First-principles data

SiMe3Cl adsorbed on bare WC(0001), ending in W (molecular adsorption, coverage 1.14 nm⁻²) was studied in r2SCAN+rVV10 (remark: at best metastable, as a reacted form is lower in r2SCAN+rVV10), where its shortest Cl_ads–W_surf bond distance equals 2.68 Å and its largest change in d(Si–Cl) from the free to the adsorbed molecule equals 0.056 Å.